ordered Hf0.5Zr0.5O2 (Pc), Sc_Hf-Si_Hf pair, polar orthorhombic phase, Hf and Zr in alternate (001) planes, charge 0, spin 1/2, about C1 symmetry, nucleus: Hf with 7 O at 2.10 to 2.23 Å, 3.63 Å from the atom with the most spin
functional: DD-PBE0 on HSE06 geometries
remark: a lower, rearranged state exists; the isotropic part lacks core polarization
isotropic hyperfine coupling constant of ¹⁷⁷Hf: -7.51 MHz
¹⁷⁷Hf anisotropic hyperfine parameter b (A∥ = a + 2b): 0.26 MHz

the reaction CH3CH2I* → C2H5* + I* on Ru(0001) precovered with 0.6 cymene per nm², 1.59 nm² cell, cymene: p-cymene
functional: harmonic transition-state theory on rev-vdW-DF2
remark: this method missed its lab check on clean surfaces' barriers; any barrier to entering the layer is left out
log10 of the reactive uptake coefficient at 300 °C, excluding site blocking by the layer: 0.0

O vacancy in amorphous In2O3 (in cells of 150 atoms), site-averaged, EF at the CBM, relative to ½O2
functional: DD-PBE0
remark: a learned potential made the glass; not checked against measurements
formation energy in charge state +2: 1.80 eV

a-SiO2/a-InGaZnO4 stack (model 2), Si atom (bonded to 4 O at 1.58 to 1.72 Å; 2.9 Å from the defect's centre; 1.3 Å into the amorphous SiO2 from the interface) at an O vacancy (charge +2; 2.9 Å into the amorphous SiO2 from the interface) in a stack
functional: HSE06 ΔSCF
remark: atoms' shifts narrowly missed their lab check; one small model of the interface; includes a wider rearrangement of the stack; atoms move off their sites; the frozen core made Si's shifts 12% too large in test molecules; not converged with the cell's size
Si 2p core-level shift relative to the same atom in the defect-free structure: 1.11 eV

gas-phase silylation Ti(CH3)2Cp2 + SiH4 → Ti(SiH3)(CH3)Cp2 + CH4
functional: PW6B95-D3(BJ)//ωB97X-D3(BJ)
remark: not checked against measurements
ΔH of reaction at 298 K: -69.7 kJ/mol

aqueous oxidation of the Si-C bond in SiF3-CH2SiH3, a cluster model of SiC or SiCO, by H2SO5, 3 extra explicit H2O, preassociated etchant at 1 mol/L, multistep oxidation
functional: ωB97M-V/SMD//B3LYP-D4
remark: this method missed its lab check
Eel(reactant complex) − Eel(separated reactants): -20.7 kJ/mol
electronic energy of TS1 (Si–O bond formation and H transfer) relative to the separated reactants: 10.7 kJ/mol
adduct-intermediate electronic energy measured from the reactants at infinite separation: 11.1 kJ/mol
electronic energy ΔE of the product complex referenced to the free reactants: -364.2 kJ/mol

CuAl2 (copper dialuminide) (I4/mcm), potassium impurity atoms dissolved, chemical potentials bounded by the elemental phases or spontaneous vacancy formation, competing compounds not considered
functional: r2SCAN
remark: this method missed its lab check
activation energy for Al-vacancy-mediated diffusion at equilibrium under Cu-rich conditions, referenced to the most stable site: 1.58 eV
equilibrium activation energy Q for diffusion via Al vacancies in the Al-rich limit, measured from its lowest-energy site: 1.82 eV

4H-silicon carbide, C_Si-Si_C pair, 4H polytype, charge +1, spin 1/2, on the hexagonal site of C and the quasi-cubic site of Si, about Cs symmetry, nucleus: Si with 1 C at 1.84 Å and 3 Si at 2.21 to 2.27 Å, part of the defect and with the most spin
functional: PBEsol on HSE06 geometries
net unpaired spin inside the atomic Voronoi polyhedron: 0.223 electrons

thermal ALD of Rh on Rh(100) from [RhCl(CO)2]2, then O3, doses: 10 Pa for 2 s then 100 Pa for 10 s, with 5 s purges
functional: a mean-field microkinetic model on r²SCAN+rVV10//rev-vdW-DF2 (worse than guessing on published processes)
remark: this model missed its lab check; the model has no sink for the precursor's carbon, so any that stays limits growth; saturation is unsure, as dense layers rebuild the surface
minimum temperature of the ALD window, scanned from 50 to 400 °C: 200 °C

H/PtSi(011) with Si termination, H present as an atomic layer, cell axes b < a < c, 10.1 H per square nanometre
functional: rev-vdW-DF2
remark: this method missed its lab check on pure metals; metastable, as a structure with two adatoms bonded lies lower
mean E_ads per H vs. ½ H2(g), negative = exothermic: -0.29 eV

an O vacancy with added H near the interface of amorphous HfO2 on amorphous Al2O3, 0.9 Å into the amorphous HfO2 from interface 1
functional: HSE06
remark: one site in one model; its depth differs with its charge; not checked against measurements
binding energy versus interstitial H 5.8 Å into amorphous HfO2, positive if bound, n-type limit with EF at the a-HfO2 CBM: 0.65 eV

amorphous In-Ga oxide (In:Ga = 1:2), O atom (bonded to 3 In; 4.00 Å from the defect) at interstitial H (charge -1; as H on metal; nearest metals Ga at 1.7 Å, In at 1.9 Å, Ga at 3.1 Å, Ga at 3.2 Å and In at 3.2 Å)
functional: HSE06 on r²SCAN geometries
remark: such values missed their lab check; a learned potential made the glass; usually not the lowest form at this charge; includes a lasting rearrangement of the glass
C_Q(¹⁷O): 3.53 MHz

reaction Al(dmap)Cl* → AlCl* + dmap* on Al-terminated Ni2Al3(10-11), dmap: 1-dimethylamino-2-propoxide
functional: harmonic transition-state theory on optB88-vdW//rev-vdW-DF2
remark: the same calculation in rev-vdW-DF2 missed its lab check on barriers; DFT didn't follow the whole path
log10 of the forward rate coefficient in s⁻¹ at 200 °C: -0.1
log10 of the forward rate coefficient in s⁻¹ at 300 °C: 2.2
log10 of the forward rate coefficient in s⁻¹ at 400 °C: 3.8
lg(k_rev/s⁻¹) at 300 °C, site-normalised, unit coverages: 2.0

O vacancy with 2 N in place of 2 O beside it near the interface of Al2O3 on Si(001), d = 0.2 Å from interface 1 (upper Si(001)/a-Al2O3 interface) into amorphous Al2O3
functional: HISS
remark: one site in one model; includes a wider rearrangement of the stack; not checked against measurements
passivation energy relative to molecular N2 and O2, EF at Si mid-gap, negative when exothermic: 8.37 eV

clean (110) surface of tantalum, surface Ta atom (bonded to H and 10 Ta, and to Si of the adsorbate; 0.1 Å above the adsorbate-free surface's top heavy atom) beside reacted SiH(NMe2)3 (split into C6H18N3Si (on Ta) and H (on Ta)), adsorption density 0.81 nm⁻²
functional: PBEsol ΔSCF on r²SCAN+rVV10 geometries
remark: its lab check passed, but had no case like this; other products may be lower
Ta 4f7/2 BE (vs. EF, one-point calibration to experiment): 21.86 eV
Ta 4f7/2 binding energy shift relative to the substrate peak: 0.30 eV

amorphous In-Ga oxide (In:Ga = 3:1), O atom (bonded to 3 In; 3.23 Å from the defect) at an O vacancy (charge 0; the missing O was bonded to 4 In; nearest metals In at 1.5 Å, In at 2.2 Å, In at 2.2 Å, In at 2.5 Å and In at 3.7 Å)
functional: r2SCAN
remark: not checked against measurements; a learned potential made the glass; with the core hole its sign may differ
ΔEB(O 1s, initial state) with respect to the pristine-film O average: -0.04 eV
defect-induced initial-state shift in the O 1s binding energy of the same atom: 0.06 eV